According to r²SCAN, a cobalt atom occupying an aluminum lattice site (Co_Al) in γ-TiAl (space group #123) (substituted fraction x = 1/16) has a spin polarization near EF of 5.66 %, a total magnetization of the cell of 3.043 μ_B and a highest spin moment of any atom of 1.549 μ_B.
According to r2SCAN+rVV10, the (10-10) surface of BaRh2Sb (space group R-3m) (7.8 Å film) has a WF of 3.2 eV.
At the HISS level, the (100) face of La5FeAg2 (space group #55) (film thickness 9.1 Å) shows a WF of 2.8 eV.
According to HSE06, a sulfur atom occupying an oxygen lattice site (S_O) (5-fold site) in NaLaTiO4 (space group #129) (doped with 3.12% sulfur) has a calculated largest eigenvalue gap in the neighborhood of the Fermi level of 3.801 eV and a calculated energy separation between the highest filled and lowest empty states of 3.801 eV.
At the PBEsol level, Co7NiSiGe3 (space group #6) shows a density of states within about 0.4 eV of the Fermi energy of 1.012 states/eV per atom, a spin polarization near EF of -14.29 % and a highest spin moment of any atom of 0.487 μ_B.
At the PBEsol level, a zinc atom occupying a silver lattice site (Zn_Ag) in Rb5AgO2Te (space group #123) (substituted fraction x = 1/4) shows a total magnetization of the cell of 0.926 μ_B and a highest spin moment of any atom of 0.020 μ_B.
According to r²SCAN, Fe2CoSn (space group #216) has a density of states within about 0.4 eV of the Fermi energy of 0.725 states/eV per atom, a spin polarization near EF of -52.33 % and a highest spin moment of any atom of 2.955 μ_B.
At the vdW-DF-cx level, the (100) face of KNa2VO4 (space group #121) (film thickness 11.5 Å) shows an E_vac − E_CBM of 2.2 eV.
At the LDA level, MgHg7S2Te6 (space group Pm) shows a calculated bandgap of 0.0 eV.
According to r²SCAN, the (100) face of VCu3O6 (space group #36) (film thickness 7.9 Å) has an avg. NN distance rNN of 1.787 angstrom, a distance between the top and bottom atomic planes of the slab of 6.493 angstrom and a separation of the closest pair of atoms of 1.682 angstrom.
At the r²SCAN level, As substituting for Ir in Nb3Ir (space group Pm-3n) (1 in 8) shows a substitution energy E_sub of 0.6 eV.
At the vdW-DF-cx level, the (010) face of Sc5ZrP6 (space group #12) (film thickness 16.7 Å) shows a density of states within about 0.2 eV of the Fermi energy of 0.233 states/eV per atom.
At the HSE06 level, a (010) film of Cd2HgTe3 (thickness ≈ 14 Å, indexed as {110} in the underlying cubic cell) shows a calculated bandgap of 1.6 eV.
According to PBEsol, Sr2AgGa3Ge4 (space group #115) has a density of states within about 0.4 eV of the Fermi energy of 0.321 states/eV per atom.
According to PET-OMat-S (machine-learned potential), a neutral vacancy on the aluminum sublattice (V_Al) in MnAl2 (space group #70) (24-atom simulation cell, Al-rich chemical potentials) has a defect formation enthalpy ΔHf of 2.0 eV.
According to PBEsol, a zinc atom occupying a manganese lattice site (Zn_Mn) in CaMnF5 (space group #15) (substituted fraction x = 1/4) (remark: not the ground state) has a total magnetization of the cell of 11 μ_B and a highest spin moment of any atom of 3.053 μ_B.
According to HSE06, an arsenic atom occupying a silicon lattice site (As_Si) in Zr3Pd4Ge2Si2 (space group #12) (substituted fraction x = 1/6) (remark: doubtful: it includes the strain energy of another functional's geometry) has a substitution energy E_sub of 0.5 eV.
According to r²SCAN, the (11-20) face of LuAuSi (space group #187) (film thickness 8.5 Å) has a calculated bandgap of 0.0 eV.
According to r²SCAN, the (010) surface of RbVO3 (space group Pbcm) (22.6 Å film) has an E_vac − E_CBM of 3.3 eV.
According to r²SCAN, a (100) film of TiVAl2 (~8 Å thick ({110} of the parent tetragonal lattice), outermost Al replaced by In) (remark: doubtful) has a density of states within about 0.2 eV of the Fermi energy of 0.654 states/eV per atom, a spin polarization near EF of -11.85 % and a highest spin moment of any atom of 1.778 μ_B.
According to HSE06, the (110) face of Cs2NaScH6 (space group #225) (film thickness 12.5 Å) has a distance between the top and bottom atomic planes of the slab of 11.96 angstrom and a separation of the closest pair of atoms of 1.923 angstrom.
At the PBEsol level, V substituting for Ta (12-fold site) in Ta3B4 (space group Immm) (1 in 15) shows a density of states within about 0.4 eV of the Fermi energy of 0.290 states/eV per atom.
At the HSE06 level, the (11-20) face of NaLi4NBr2 (space group #166) (film thickness 5.7 Å) shows a calculated bandgap of 2.4 eV.
At the r²SCAN level, a magnesium atom occupying an aluminum lattice site (Mg_Al) in beta1-Cu3Al (substituted fraction x = 1/8) shows a density of states within about 0.4 eV of the Fermi energy of 0.262 states/eV per atom.